wurtzite aluminium nitride(11-20) surface, 7.8 Å thick layer
functional: HSE06@PBE
ionization potential: 6.6 eV
experiment: AlN (P63mc): ionisation energy 9.5 eV (air-exposed epitaxial film, unchanged after sputter and anneal, synchrotron ARUPS)

W2Se3S (#8), 2D form, 1-layer slab
functional: r²SCAN+D3(BJ)
remark: doubtful
ionization potential: 5.6 eV

ilmenite cadmium metastannate(11-20) surface, 5.5 Å thick layer
functional: GGA-PBEsol
ionization potential: 6.7 eV

GeSnSSe(11-20) surface (#160), 4.0 Å thick layer
functional: r²SCAN
ionization potential: 5.0 eV

dipotassium monosulfide(111) surface (#225), 16.6 Å thick layer
functional: DFT-LDA
ionization potential: 3.5 eV

Al5P2As3(100) surface (#119), 7.9 Å thick layer
functional: GGA-PBEsol
ionization potential: 5.5 eV

tetradymite-type Sb2SeTe2 (#166), 2D form, 2L
functional: r²SCAN+D3(BJ)
ionization potential: 4.8 eV

TlPbI3 (Cmcm), (110) surface, 13.1 Å film
functional: r²SCAN
ionization potential: 6.2 eV

wurtzite AlAs (P63mc), (10-10) surface, 13.8 Å film
functional: HSE
ionization potential: 5.8 eV
experiment: AlAs (F-43m): ionisation energy 6 eV

Si2GeN4(010) surface (#11), 4.4 Å thick layer
functional: GGA-PBE
ionization potential: 5.8 eV

α-anhydrous cadmium sulfate(100) surface, 13.0 Å thick layer
functional: r²SCANh+D4
ionization potential: 8.6 eV

α-cristobalite silicon(IV) oxide(001) surface (#92), 10.6 Å thick layer
functional: PW91
ionization potential: 7.9 eV
experiment: SiO2 (amorphous): ionisation energy 9.4 eV